Simulation summary

PbTiSbO₆ (P3̄1c) by hybrid DFT (HSE06) -> calculated band gap 0.00 eV
Hf₄Cu₂AsP (Pm) by DFT (r2SCAN) (remark: metallic, and in good metals electrons carry most of the heat) -> bulk over shear modulus 1.68, longitudinal sound speed 4.96 km/s, transverse sound speed 2.85 km/s, mean sound speed 3.17 km/s, Debye temperature 368 K, minimum lattice thermal conductivity 0.90 W/(m K)
LaRhPtIn (P3̄m1) by DFT (r2SCAN) -> nearest neighbours (Rh–In) 2.75 Å, nearest neighbours (Pt–In) 2.76 Å, nearest neighbours (La–Rh) 2.99 Å
FePSe (Pmn2₁) by DFT (r2SCAN) -> states at the Fermi level 0.10 per eV per atom
LiTa₂SbO₈ (Cmmm) by hybrid DFT (HSE06) -> calculated least direct gap 4.07 eV, calculated band gap with spin-orbit coupling 4.08 eV, calculated least direct gap with spin-orbit coupling 4.08 eV
CsK₂LiH₄ (Cmcm) by DFT (r2SCAN) -> mean Bader basin volume (Cs) 41.3 Å³, mean Bader basin volume (K) 23.5 Å³, mean Bader basin volume (Li) 4.3 Å³, mean Bader basin volume (H) 20.1 Å³
potassium tetrafluoroscandate (C2/m) by DFT (r2SCAN) -> mean Bader basin volume (K) 20.5 Å³, mean Bader basin volume (Sc) 8.1 Å³, mean Bader basin volume (F) 16.9 Å³
Mg₂RuIn (Immm) by DFT (r2SCAN) -> interband ε2 (3 eV) 17, interband ε2 (5 eV) 8.6
Cu₂ZnAsS₄ (I4̄2m) by DFT (r2SCAN) -> volume 19.3 Å³ per atom
Tl2NdSmS4 (P2/m) by r2SCAN+rVV10 -> nearest neighbours (Sm–S) 2.81 Å, nearest neighbours (Nd–S) 2.84 Å, nearest neighbours (Tl–S) 3.21 Å
Ca₃Ga₃SbSi₂O₁₄ (P321) by DFT (r2SCAN) -> field gradient Vzz (Ca) -1.81 ×10²¹ V/m², field gradient's asymmetry (Ca) 0.43, quadrupole coupling size (Ca) 1.78 MHz, highest NQR line (Ca) 0.375 MHz, field gradient Vzz (Ga) -5.81 ×10²¹ V/m², field gradient's asymmetry (Ga) 0.30
Np₂ClF₆ (Immm) by r2SCAN+U -> absorption of a small sphere in water (400 to 700 nm) 0.75 μm²/μm³, absorption of a small sphere in water (700 to 1350 nm) 0.49 μm²/μm³
Pu5Pb4 (P63/mcm) by DFT (r2SCAN) -> energy of formation -0.48 eV per atom
NiP₃O₉ (P1̄) by r2SCAN+U -> largest spin moment within a sphere 1.79 μB
K3PrTm2Te6 (C2/m) by r2SCAN+rVV10 -> hole mass (along a) 0.38 m_e, hole mass (along b) 0.38 m_e, hole mass (normal to the ab plane) 2.3 m_e
Sr₂CuO₂Br₂ (I4/mmm) by r2SCAN+U+rVV10 -> field gradient Vzz (Br) 1.12 ×10²¹ V/m², field gradient's asymmetry (Br) 0.00, quadrupole coupling size (Br) 8.38 MHz, highest NQR line (Br) 4.19 MHz
Y₂Rh₅Zn₂Ga (P4/mbm) by DFT (r2SCAN) -> colour CIELAB (L*) 78, colour CIELAB (a*) 1, colour CIELAB (b*) 9, colour CIELAB (C*) 9
HfCrGe (P6̄2m) by DFT (r2SCAN) -> elastic constant (C11) 267 GPa, elastic constant (C12) 69.8 GPa, elastic constant (C13) 91.2 GPa, elastic constant (C33) 191 GPa, elastic constant (C44) 115 GPa
Ti₂CrRh₉ (P4/mmm) by DFT (r2SCAN) -> log moment slope with log volume 2.15, hydrostatic bulk modulus 245 GPa
V₃Mo₂Cr (Cmmm) by DFT (r2SCAN) -> nearest neighbours (V–Cr) 2.51 Å, nearest neighbours (V–Mo) 2.54 Å, nearest neighbours (Mo–Mo) 2.65 Å
Mo₄Al (I4/m) by DFT (r2SCAN) -> permittivity at 633 nm (ε1) 12, permittivity at 633 nm (ε2) 40
KCaCd₂F₈ (Pmmm) by DFT (r2SCAN) -> energy above hull 50 meV/atom, cohesive energy 3.78 eV/atom, density 4.40 g/cm³
YbBrCl₂ (C2/m) by r2SCAN+rVV10 shifted to the HSE06 gap -> onset of direct absorption at 1 per μm 2.97 eV, calculated onset above band gap 0.03 eV, onset of direct absorption at 10 per μm 3.01 eV, direct absorption at 589 nm 0.00 per μm, efficiency of an ideal solar cell 0.5 μm thick by direct absorption 4.9 %
ZrNiRhPd (Pmmm) by DFT (r2SCAN) -> volume 14.7 Å³ per atom